HISS predicts that an O dangling bond (backed by one Al and one H) near the interface of amorphous Al2O3 on monolayer WSe2 (0.9 Å into the amorphous Al2O3 from interface 2, total charge 0, reaction: O-H + H′2 → O-H′ + HH′) (remark: one path at one site in one model; an end point may not be fully relaxed; not checked against measurements) has an energy of the initial state relative to the neutral passivated site alone and H2 in the gas of 0.48 eV and an energy of the final state relative to the neutral passivated site alone and H2 in the gas of 0.48 eV. hybrid DFT (HSE06) gives a Ge dangling bond (backed by two Ge and one O) near the interface of HfO2 on Ge(001) (0.4 Å into the Ge from interface 2, the lower (001) face of Ge against HfO2, total charge 0, reaction: Ge-H + H′2 → Ge-H′ + HH′) (remark: one path at one site in one model; an end point may not be fully relaxed; the path dips below its start; not checked against measurements) an energy of the initial state relative to the neutral passivated site alone and H2 in the gas of 0.63 eV. RPBE gives an O-Hf2 dangling bond near the amorphous-HfO₂/monolayer-MoS₂ heterointerface (1.4 Å into the amorphous HfO2 from interface 2, total charge 0, reaction: O-H + H′2 → O-H′ + HH′) (remark: one path at one site in one model; not checked against measurements) an energy of the initial state relative to the neutral passivated site alone and H2 in the gas of 0.71 eV, an energy of the transition state relative to the neutral passivated site alone and H2 in the gas of 1.93 eV and an energy of the final state relative to the neutral passivated site alone and H2 in the gas of 0.67 eV. DFT (r2SCAN) predicts that a Si DB backed by three N atoms near the interface of Si₃N₄ with the polar faces of Al₀.₂₅Ga₀.₇₅N (1.0 Å into the amorphous Si3N4 from interface 2, the N face, (000-1), of Al0.25Ga0.75N against Si3N4, total charge 0, reaction: Si-H + H′2 → Si-H′ + HH′) (remark: one path at one site in one model; not checked against measurements) has an energy of the initial state relative to the neutral passivated site alone and H2 in the gas of 0.83 eV, an energy of the transition state relative to the neutral passivated site alone and H2 in the gas of 2.57 eV and an energy of the final state relative to the neutral passivated site alone and H2 in the gas of 0.14 eV.